Calculated properties

| compound | symmetry | system | theory | remark | top zone-centre optical mode [cm-1] |
|---|---|---|---|---|---|
| Ca2CoO3 | Immm, #71 | - | HSE06 | without LO-TO splitting | 734 |
| TaNi5 | Cmmm, #65 | -0.75% biaxial strain in the (001) plane | PBEsol | without LO-TO splitting | 283 |
| Ti2SnN | R-3m | - | HSE06 | without LO-TO splitting | 602 |
| MgZnIn4O8 | R3m | - | PET-MAD-S 1.6 (machine-learned potential) | without LO-TO splitting | 658 |